First-principles data

Within GGA-PBE, MgCdZnO3 in Imm2 (+3% uniaxial strain along [100]) is found to have a longest O–neighbour distance in the first coordination sphere of 2.226 Å and a mean ε_trans of -1.116 %.